Calculated properties

PET-OMAD-S+D3(BJ) (machine-learned potential) predicts that a nitrogen atom occupying a carbon lattice site (site 2 of 5) in silicon carbide (SiC) (P3m1) (1 in 20) has a substitution energy of -1.59 eV. DFT-r2SCAN gives SnSe2 (Fd-3m) a shear modulus (Hill average) of 23.68 GPa, a Young's modulus (Hill average) of 58.59 GPa, an elastic constant C11 of 58.98 GPa, an elastic constant C12 of 26.26 GPa, an elastic constant C44 of 30.33 GPa and a Poisson's ratio (Hill average) of 0.237.